Simulation summary

bare Cu(111), H2 adsorbed on a full inhibitor layer of ethanol (bound by EtOH → C2H5O* + ½ H2; 4.7 per nm²), 1.48 nm² cell, gas at 10 Pa; transition-state theory on rev-vdW-DF2//r²SCAN+rVV10 (remark: r2SCAN+rVV10 missed its lab check on layers' densities and losses); log10 θ_mol,eq (fractional, non-reactive) at 250 °C: -7.2